Calculated properties

r²SCAN gives Hf2O3 (hafnium sesquioxide) [No. 12] (+0.75% [010] uniaxial strain) a calculated energy band gap of 0.0 eV. PBEsol predicts that ordered Cd0.8Zn0.2Se [No. 82] has a formation energy per atom of -0.6 eV per atom. MACE-MPA-0 (machine-learned potential) predicts that MgHg4S4Te [No. 119] (remark: without LO-TO splitting) has a highest-frequency Γ mode without LO–TO splitting of 294 cm^-1. HSE06 predicts that Sr2FeCuO4 [No. 12] (at 4.5 GPa) has a calculated energy band gap of 2.4 eV. LDA gives InB2NAs2 [No. 156] (remark: doubtful: it includes the strain energy of another functional's geometry) a formation energy per atom of 0.0 eV per atom. HSE06 gives Ta4NbFe [No. 12] a volume per atom of 17 A^3/atom. LDA gives Sc3CoGa3Ge2 [No. 189] (+0.75% [1-100] uniaxial strain) a DOS within ~0.2 eV of EF of 0.329 states/eV per atom. MACE-MPA-0 (machine-learned potential) predicts that In3Se2S2 [No. 12] has a volume per atom of 26 A^3/atom.